- Li₂FeSbO₆ (space group R3, #146), double counting: following, kelvin: 600: PBEsol+DMFT at 600 K, paramagnetic PM-phase electronic gap within DMFT 1.6 eV, largest long-lived local moment along one axis in paramagnetic DMFT 2.9 Bohr magnetons, maximum instantaneous local moment along a single axis (DMFT) 3.19 Bohr magnetons
- Ba₂CoMnO₆ (space group Pmma, #51), double counting: following, kelvin: 600: PBEsol+DMFT at 600 K, paramagnetic PM-phase electronic gap within DMFT 0.0 eV, largest long-lived local moment along one axis in paramagnetic DMFT 2.9 Bohr magnetons, maximum instantaneous local moment along a single axis (DMFT) 3.08 Bohr magnetons
- Ni2PdBr6 (space group C2/m), double counting: following, kelvin: 600: PBEsol+DMFT at 600 K, paramagnetic PM-phase electronic gap within DMFT 0.9 eV, largest long-lived local moment along one axis in paramagnetic DMFT 1.9 Bohr magnetons, maximum instantaneous local moment along a single axis (DMFT) 1.90 Bohr magnetons
- Rb2CrO3 (space group C2/c), double counting: following, kelvin: 600: PBEsol+DMFT at 600 K, paramagnetic PM-phase electronic gap within DMFT 1.1 eV, largest long-lived local moment along one axis in paramagnetic DMFT 2.0 Bohr magnetons, maximum instantaneous local moment along a single axis (DMFT) 2.32 Bohr magnetons
- CsCoCl₄ (space group I4₁/a, #88), double counting: following, kelvin: 600: PBEsol+DMFT at 600 K, paramagnetic PM-phase electronic gap within DMFT 1.5 eV, largest long-lived local moment along one axis in paramagnetic DMFT 3.7 Bohr magnetons, maximum instantaneous local moment along a single axis (DMFT) 3.72 Bohr magnetons
- LiMnRuCl₆ (space group P312, #149), double counting: following, kelvin: 600: PBEsol+DMFT at 600 K, paramagnetic PM-phase electronic gap within DMFT 0.7 eV, largest long-lived local moment along one axis in paramagnetic DMFT 4.8 Bohr magnetons, maximum instantaneous local moment along a single axis (DMFT) 4.85 Bohr magnetons
- LuCr(BO3)2 (space group R-3), double counting: following, kelvin: 600: PBEsol+DMFT at 600 K, paramagnetic PM-phase electronic gap within DMFT 2.9 eV, largest long-lived local moment along one axis in paramagnetic DMFT 3.0 Bohr magnetons, maximum instantaneous local moment along a single axis (DMFT) 3.09 Bohr magnetons
- Li2CoSiO4 (space group Pc), double counting: following, kelvin: 600: PBEsol+DMFT at 600 K, paramagnetic PM-phase electronic gap within DMFT 5.1 eV, largest long-lived local moment along one axis in paramagnetic DMFT 2.9 Bohr magnetons, maximum instantaneous local moment along a single axis (DMFT) 2.89 Bohr magnetons
- Zn3Al2CrO8 (space group C2/m), double counting: following, kelvin: 600: PBEsol+DMFT at 600 K, paramagnetic PM-phase electronic gap within DMFT 0.0 eV, largest long-lived local moment along one axis in paramagnetic DMFT 2.1 Bohr magnetons, maximum instantaneous local moment along a single axis (DMFT) 2.45 Bohr magnetons
- Sr₄Fe₄O₁₁ (space group I4/mmm, #139), double counting: following, kelvin: 600: PBEsol+DMFT at 600 K, paramagnetic PM-phase electronic gap within DMFT 0.3 eV, largest long-lived local moment along one axis in paramagnetic DMFT 4.4 Bohr magnetons, maximum instantaneous local moment along a single axis (DMFT) 4.50 Bohr magnetons
- CrCO₃ (space group C2/c, #15), double counting: following, kelvin: 600: PBEsol+DMFT at 600 K, paramagnetic PM-phase electronic gap within DMFT 2.5 eV, largest long-lived local moment along one axis in paramagnetic DMFT 3.9 Bohr magnetons, maximum instantaneous local moment along a single axis (DMFT) 3.96 Bohr magnetons
- Na2FeS2 (space group Ibam), double counting: following, kelvin: 600: PBEsol+DMFT at 600 K, paramagnetic PM-phase electronic gap within DMFT 1.5 eV, largest long-lived local moment along one axis in paramagnetic DMFT 3.7 Bohr magnetons, maximum instantaneous local moment along a single axis (DMFT) 3.74 Bohr magnetons